Calculated properties

Si₃P₄ [#220]; PBE; formation energy 0.04 eV/atom
AlGa₇Sb₃As₅ [#8]; MACE-MPA-0 (machine-learned potential); formation energy -0.27 eV/atom
AlHf₂Be₂Sb [#187]; PET-OMAD-S (machine-learned potential); formation energy -0.22 eV/atom
Hf4Sn2CN [P-3m1]; PET-OMat-S (machine-learned potential); formation energy -0.94 eV/atom
BiFeO3 [R3c], spins ferromagnetic; PBEsol; formation energy -1.23 eV/atom
PbMgCa₂Ge₂ [#115]; r2SCAN (remark: doubtful: it includes the strain energy of another functional's geometry); formation energy -0.33 eV/atom
BiTl₂SbTe₄ [#12]; PBEsol; formation energy -0.24 eV/atom
B1 hafnium(IV) carbide; rSCAN; formation energy -1.19 eV/atom [observed: formation enthalpy -227 kJ/mol (298 K, combustion calorimetry)]
aluminum orthotantalate (AlTaO₄) [#113]; BLYP (remark: doubtful: it includes the strain energy of another functional's geometry); formation energy -3.03 eV/atom
Pd₂IrCo₂Si₅ [#99]; MACE-MPA-0 (machine-learned potential) (remark: doubtful: it relaxed to a cell whose proportions differ from the given one's by over 8%); formation energy -0.33 eV/atom
InAlB₂Sb₄ [#16]; LDA (remark: doubtful: it includes the strain energy of another functional's geometry); formation energy 0.58 eV/atom
GeSn4C [Cm]; PET-MAD-S 1.6 (machine-learned potential); formation energy 0.42 eV/atom